{"compound": "SnNSe", "space_group": "P21/c", "method": "r2SCAN+rVV10 shifted to the HSE06 gap", "refractive index along a* (λ = 589 nm)": 2.76, "refractive index at 589 nm for light polarized along b": 5.54, "refractive index n in the crystallographic c direction at λ = 589 nm": 5.70}
{"compound": "Sr2ZrVO6", "space_group": "P21/c", "method": "r2SCAN+U shifted to the HSE06 gap", "index of refraction at 589 nm along a principal axis tilted 5° from a": 2.27, "refractive index at 589 nm for light polarized along b": 2.29, "refractive index at 589 nm approximately along c*": 2.33}
{"compound": "Pb4SeCl6", "space_group": "Cm", "method": "r2SCAN shifted to the HSE06 gap + SOC", "index of refraction at 589 nm along a principal axis tilted 48° from a": 2.65, "refractive index at 589 nm for light polarized along b": 2.68, "RI at 589 nm (17° from the c axis)": 2.73}
{"compound": "Pr5Si3N9", "space_group": "Cmce", "method": "r2SCAN shifted to the HSE06 gap", "refractive index at 589 nm for light polarized along a": 2.64, "refractive index at 589 nm for light polarized along b": 2.75, "refractive index n in the crystallographic c direction at λ = 589 nm": 2.66}
{"compound": "Tl2MnTe3O12", "space_group": "R-3m", "method": "r2SCAN shifted to the HSE06 gap", "index of refraction at 589 nm for light polarized perpendicular to the c-axis": 2.18, "refractive index n in the crystallographic c direction at λ = 589 nm": 2.27}
{"compound": "CsLi2ScI6", "space_group": "R-3", "method": "r2SCAN+rVV10 shifted to the HSE06 gap", "index of refraction at 589 nm for light polarized perpendicular to the c-axis": 1.97, "refractive index n in the crystallographic c direction at λ = 589 nm": 1.94}
{"compound": "AmGeF7", "space_group": "P21", "method": "r2SCAN shifted to the HSE06 gap", "index of refraction at 589 nm along a principal axis tilted 24° from a": 1.48, "refractive index at 589 nm for light polarized along b": 1.49, "RI at 589 nm (36° from the c axis)": 1.51}
{"compound": "Sr2GdCu2NbO8", "space_group": "I4/mcm", "method": "r2SCAN shifted to the HSE06 gap", "index of refraction at 589 nm for light polarized perpendicular to the c-axis": 2.50, "refractive index n in the crystallographic c direction at λ = 589 nm": 2.13}
{"compound": "CsSrNbSe4", "space_group": "P21/m", "method": "r2SCAN+rVV10 shifted to the HSE06 gap", "refractive index at 589 nm approximately along c*": 2.48, "index of refraction at 589 nm along a principal axis tilted 4° from a": 2.58, "refractive index at 589 nm for light polarized along b": 2.59}
{"compound": "CsRb2As", "space_group": "P63/mmc", "method": "r2SCAN+rVV10 shifted to the HSE06 gap", "index of refraction at 589 nm for light polarized perpendicular to the c-axis": 2.34, "refractive index n in the crystallographic c direction at λ = 589 nm": 2.96}
{"compound": "Li3PmTm2Te6", "space_group": "C2/m", "method": "r2SCAN+rVV10 shifted to the HSE06 gap", "index of refraction at 589 nm for light polarized perpendicular to the ab-plane": 2.98, "refractive index at 589 nm for light polarized along b": 3.25, "refractive index at 589 nm for light polarized along a": 3.25}
{"compound": "indium monotelluride (InTe)", "space_group": "C2/m", "method": "r2SCAN+rVV10 shifted to the HSE06 gap", "refractive index n in the crystallographic c direction at λ = 589 nm": 3.91, "refractive index at 589 nm for light polarized along b": 4.48, "refractive index along a* (λ = 589 nm)": 5.76}
{"compound": "La3CuCo2O9", "space_group": "P-3c1", "method": "r2SCAN+U shifted to the HSE06 gap", "index of refraction at 589 nm for light polarized perpendicular to the c-axis": 2.28, "refractive index n in the crystallographic c direction at λ = 589 nm": 3.50}
{"compound": "RbAuF6", "space_group": "R-3m", "method": "r2SCAN shifted to the HSE06 gap", "index of refraction at 589 nm for light polarized perpendicular to the c-axis": 1.68, "refractive index n in the crystallographic c direction at λ = 589 nm": 1.71}
{"compound": "LiMnGaF6", "space_group": "P-31c", "method": "r2SCAN+U shifted to the HSE06 gap", "index of refraction at 589 nm for light polarized perpendicular to the c-axis": 1.48, "refractive index n in the crystallographic c direction at λ = 589 nm": 1.47}
{"compound": "C16H18O2", "space_group": "Fdd2", "method": "r2SCAN+rVV10 shifted to the HSE06 gap", "refractive index at 589 nm for light polarized along a": 1.92, "refractive index at 589 nm for light polarized along b": 1.65, "refractive index n in the crystallographic c direction at λ = 589 nm": 1.81}
{"compound": "Tl2NpPuS4", "space_group": "P2/m", "method": "r2SCAN+rVV10 shifted to the HSE06 gap", "index of refraction at 589 nm for light polarized perpendicular to the ab-plane": 2.68, "refractive index at 589 nm for light polarized along b": 3.57, "refractive index at 589 nm for light polarized along a": 3.72}
{"compound": "Y2Ag3BiSe6", "space_group": "C2/m", "method": "r2SCAN shifted to the HSE06 gap + SOC", "index of refraction at 589 nm along a principal axis tilted 32° from a": 4.11, "refractive index at 589 nm for light polarized along b": 4.42, "RI at 589 nm (43° from the c axis)": 4.39}
{"compound": "C9H8O4", "space_group": "P-1", "method": "r2SCAN+rVV10 shifted to the HSE06 gap", "index of refraction at 589 nm along a principal axis tilted 48° from a": 1.64, "refractive index at 589 nm in a direction 41° from the b axis": 1.67, "RI at 589 nm (47° from the c axis)": 1.80}
{"compound": "Cs2Hg3S4", "space_group": "Ibam", "method": "r2SCAN+rVV10 shifted to the HSE06 gap", "refractive index at 589 nm for light polarized along a": 2.48, "refractive index at 589 nm for light polarized along b": 2.34, "refractive index n in the crystallographic c direction at λ = 589 nm": 2.42}
{"compound": "monazite-type calcium selenate", "method": "r2SCAN shifted to the HSE06 gap", "refractive index at 589 nm for light polarized along b": 1.74, "RI at 589 nm (26° from the c axis)": 1.75, "index of refraction at 589 nm along a principal axis tilted 11° from a": 1.81}
{"compound": "RbAuBr2Cl", "space_group": "C2/m", "method": "r2SCAN+rVV10 shifted to the HSE06 gap", "refractive index at 589 nm for light polarized along b": 1.20, "refractive index n in the crystallographic c direction at λ = 589 nm": 1.52, "refractive index along a* (λ = 589 nm)": 2.07}
{"compound": "RbLi2(IO3)3", "space_group": "P21/c", "method": "r2SCAN shifted to the HSE06 gap", "refractive index at 589 nm for light polarized along b": 1.79, "RI at 589 nm (33° from the c axis)": 1.90, "index of refraction at 589 nm along a principal axis tilted 12° from a": 1.91}
{"compound": "UTe4Br5", "space_group": "P-1", "method": "r2SCAN+rVV10 shifted to the HSE06 gap", "index of refraction at 589 nm for light polarized almost perpendicular to the ac-plane": 2.61, "RI at 589 nm (26° from the c axis)": 2.76, "index of refraction at 589 nm along a principal axis tilted 11° from a": 3.10}
{"compound": "Na3Sc2NpS6", "space_group": "C2/m", "method": "r2SCAN shifted to the HSE06 gap", "refractive index at 589 nm approximately along c*": 2.32, "index of refraction at 589 nm along a principal axis tilted 3° from a": 2.93, "refractive index at 589 nm for light polarized along b": 3.33}
{"compound": "Mg3TiO2(BO3)2", "space_group": "Pmc21", "method": "r2SCAN shifted to the HSE06 gap", "refractive index at 589 nm for light polarized along a": 1.83, "refractive index at 589 nm for light polarized along b": 1.90, "refractive index n in the crystallographic c direction at λ = 589 nm": 1.80, "expt.": "Mg3TiO2(BO3)2 (warwickite, Pnma): refractive index 1.83 (at 589 nm, greatest principal value), refractive index 1.806 (at 589 nm, least principal value)"}
{"compound": "LaHIBr", "space_group": "R3m", "method": "r2SCAN+rVV10 shifted to the HSE06 gap", "index of refraction at 589 nm for light polarized perpendicular to the c-axis": 2.22, "refractive index n in the crystallographic c direction at λ = 589 nm": 2.17}
{"compound": "Fe11Ti5O24", "space_group": "P1", "method": "r2SCAN+U shifted to the HSE06 gap", "refractive index at 589 nm in a direction 48° from the b axis": 1.90, "RI at 589 nm (55° from the c axis)": 2.27, "RI at 589 nm (38° from the c axis)": 2.46}
{"compound": "TlCoSbF6", "space_group": "P3", "method": "r2SCAN+U shifted to the HSE06 gap", "index of refraction at 589 nm for light polarized perpendicular to the c-axis": 1.73, "refractive index n in the crystallographic c direction at λ = 589 nm": 1.67}
{"compound": "rubidium barium phosphate (RbBaPO4)", "space_group": "Pnma", "method": "r2SCAN shifted to the HSE06 gap", "refractive index at 589 nm for light polarized along a": 1.69, "refractive index at 589 nm for light polarized along b": 1.68, "refractive index n in the crystallographic c direction at λ = 589 nm": 1.68}
{"compound": "La3Ta2N5S2", "space_group": "I4/mmm", "method": "r2SCAN shifted to the HSE06 gap", "index of refraction at 589 nm for light polarized perpendicular to the c-axis": 3.34, "refractive index n in the crystallographic c direction at λ = 589 nm": 3.19}
{"compound": "LaAlMoO6", "space_group": "P312", "method": "r2SCAN shifted to the HSE06 gap", "index of refraction at 589 nm for light polarized perpendicular to the c-axis": 2.24, "refractive index n in the crystallographic c direction at λ = 589 nm": 2.22}